First-principles data

r2SCAN+rVV10 predicts that Ca5SnCl12 [C2/m] has an avg. Bader vol. (Ca) of 13.3 Å³, an avg. Bader vol. (Sn) of 22.6 Å³ and an avg. Bader vol. (Cl) of 33.8 Å³. r2SCAN+U predicts that Li3V5O8 [C2/m] has an avg. Bader vol. (Li) of 2.9 Å³, an avg. Bader vol. (V) of 8.2 Å³ and an avg. Bader vol. (O) of 12.1 Å³. DFT-r2SCAN gives tetragonal Ti₄GaAl [#123] an unscreened free-carrier plasma energy ħω_p of 3.61 eV, a lowest of the three principal unscreened plasma energies of 1.59 eV, a lowest plasmon energy ħω_pl of 16.83 eV, a −ε1/ε2 at 633 nm of 0.08, a solar absorptance of an opaque sample of 43 % and a luminous transmittance of a 10 nm thick film of 21 %. DFT-r2SCAN gives orthorhombic Gd₃InS₆ [#58] an avg. Bader vol. (Gd) of 16.5 Å³, an avg. Bader vol. (In) of 14.8 Å³ and an avg. Bader vol. (S) of 25.7 Å³.